First-principles data

We ran r2SCAN+rVV10 with HSE06 band edges on NiWO4(120) on a trigonal SiO2(10-10) substrate and found that its valence offset (film less substrate) is 1.16 eV and its conduction offset (film less substrate) is -2.82 eV. When BaMg2As2(0001) on a ZnO(11-20) substrate is calculated with r2SCAN+rVV10 with HSE06 band edges, the valence offset (film less substrate) is 1.73 eV and the conduction offset (film less substrate) is 0.778 eV.